Task: estimate the SevenNet-l3i5 (machine-learned potential) result for tetragonal Cs2TeCl4Br2 in I4/mmm.
Answer: V/N 37 Å³/atom

Q: What does HSE12s give for the (110) surface of FeAs4 in C2/m (10.5 Å film)?
A: The EA is 4.8 eV.